Simulation summary

Task: estimate the r²SCAN+rVV10 result for bis(ethylcyclopentadienyl)ruthenium adsorbed on a full inhibitor layer of pentanenitrile (bound by BuCN → C5H8N* + ½ H2; 2.5 per nm²) on bare Ru(0001) (1.57 nm² cell).
Answer: shortest distance from the molecule's H to the surface's Ru 2.69 Å, height of the precursor's Ru above the undisturbed layer's top heavy atom 2.4 Å and net Bader charge of the adsorbed molecule -0.01 e

Q: What does DD-PBE0 on r²SCAN geometries give for an extra Ca atom in organosilicate glass (SiCOH) with CH2 as a quarter of its bridges (charge +2, Fermi level at mid-gap, mean over cells' lowest sites) (remark: not checked against measurements; the glass is a bond-switching model)?
A: The solution energy (against a free Ca atom) is -3.14 eV.